DFT results

- iron [Im-3m, no. 229], shear plane (110), shear direction [1-11], remaining stresses zero: DFT-PBEsol total magnetic moment per 1-atom cell at 0% shear strain 2.1 Bohr magnetons, total magnetic moment per 1-atom cell at 1.4% shear strain 2.1 Bohr magnetons, total magnetic moment per 1-atom cell at 3.5% shear strain 2.1 Bohr magnetons, total magnetic moment per 1-atom cell at 7% shear strain 2.11 Bohr magnetons, total magnetic moment per 1-atom cell at 10.5% shear strain 2.13 Bohr magnetons, total magnetic moment per 1-atom cell at 14% shear strain 2.16 Bohr magnetons
- cobalt [P6_3/mmc, no. 194], stretched along [2-1-10] with all other stress components relaxed to a constant 2 GPa hydrostatic tension, stress and strain in excess of their hydrostatic values: DFT-PBEsol total magnetic moment of the 2-atom cell at a tensile strain of 0% 3.16 Bohr magnetons, total magnetic moment of the 2-atom cell at a tensile strain of 1% 3.16 Bohr magnetons, total magnetic moment of the 2-atom cell at a tensile strain of 2.5% 3.17 Bohr magnetons, total magnetic moment of the 2-atom cell at a tensile strain of 5% 3.19 Bohr magnetons, total magnetic moment of the 2-atom cell at a tensile strain of 6.2% 3.2 Bohr magnetons, total magnetic moment of the 2-atom cell at a tensile strain of 7.5% 3.22 Bohr magnetons